DFT results

- CaAg6O8 (Fm-3m): DFT (r2SCAN) unscreened intraband plasma energy 2.41 eV, lowest-energy plasmon 1.26 eV, width of the transparency window above the plasmon 0.00 eV, solar absorptance of an opaque sample 67 %, T_vis of a 10 nm film 63 %, average imaginary part of the interband relative permittivity (800–2500 nm) 4.6
- Sr3Mg5Zn6 (Immm, No. 71): DFT (r2SCAN) unscreened intraband plasma energy 4.01 eV, minimum principal-axis bare plasma energy ħω_p,min 3.50 eV, lowest-energy plasmon 10.39 eV, LSPR quality factor −ε′/ε″ (λ = 633 nm) 0.70, solar absorptance of an opaque sample 31 %, T_vis of a 10 nm film 28 %